* OH-terminated α-cristobalite SiO2(101) bearing 4.9 single Si–OH groups per square nanometer, C atom (in C12H21O5Ti; bonded to 3 H and C; C-C 1.51 Å; one of 4 alike) of the adsorbed product of the step O-Ti(C5Me5)(OMe)2* + O3 → O-Ti(OMe)2(C5Me5O3)* (earlier: Ti(C5Me5)(OMe)3 binds at O-H and loses OMe as MeOH), surface coverage 0.61 nm⁻²: r2SCAN ΔSCF on r2SCAN+rVV10 geometries (remark: not checked against measurements; the product may have lower forms) core-level C 1s binding-energy shift (relative to C bonded to 3 H and C in gaseous Ti(C5Me5)(OMe)3) -0.09 eV, initial-state part of the C 1s shift (relative to C bonded to 3 H and C in gaseous Ti(C5Me5)(OMe)3) 0.60 eV, final-state (screening) part of the C 1s shift (relative to C bonded to 3 H and C in gaseous Ti(C5Me5)(OMe)3) -0.69 eV
* hydroxylated monoclinic ZrO2(-111) surface (4.5 bridging OH/nm²), C atom (bonded to 3 H and N; one of 6 alike) of intact adsorbed HfCp(NMe2)3, surface coverage 0.75 nm⁻²: r2SCAN ΔSCF on r2SCAN+rVV10 geometries (remark: not checked against measurements; partly dissociated, with a bond stretched by over 18%; at best metastable, as a reacted form is lower; a bond of the surface opens) C 1s core-level shift (CLS) from the C site with 3 H and one N as bonded neighbors in gas-phase Hf(C5H5)(NMe2)3 -1.12 eV, ΔBE_initial(C 1s) vs. C bonded to 3 H and N in HfCp(NMe2)3(g) 0.13 eV, core-hole screening contribution to the C 1s BE shift (referenced to C with 3 H and one N as bonded neighbors in HfCp(NMe2)3 vapor) -1.25 eV
* nitrided SiO2 on the (0001) and (000-1) faces of 4H-SiC, C atom (bonded to 1 O at 1.47 Å and 3 Si at 1.93 to 1.98 Å; 2.5 Å from the defect's centre; 0.6 Å into the 4H-SiC from the interface at the C face (000-1) of 4H-SiC) at interstitial H (charge +1; 2.3 Å into the 4H-SiC from the interface at the C face (000-1) of 4H-SiC) in a stack: PBEsol ΔSCF on HSE06 geometries (remark: atoms' shifts narrowly missed their lab check; one small model of the interface; not converged with the cell's size) C 1s core-level shift relative to the same atom in the defect-free structure 0.59 eV, initial-state C 1s binding energy shift relative to the same atom in the defect-free structure 0.61 eV
* bare AlN(10-10), C atom (in C4H10AlO; bonded to 3 H and C; one of 2 alike) of reacted AlMe2(OiPr) (split into C4H10AlO (on Al and N) and CH3 (on Al)), coverage 0.59 per nm²: r2SCAN ΔSCF on r2SCAN+rVV10 geometries (remark: not checked against measurements; other products may be lower) C 1s CLS (zero at C attached to 3 H and C in gas-phase Me2AlOiPr) -0.53 eV, initial-state part of the C 1s shift (relative to C bonded to 3 H and C in gaseous AlMe2(OiPr)) 0.52 eV, final-state (screening) contribution to the C 1s core-level binding-energy shift relative to C bonded to 3 H and C in gaseous AlMe2(OiPr) -1.05 eV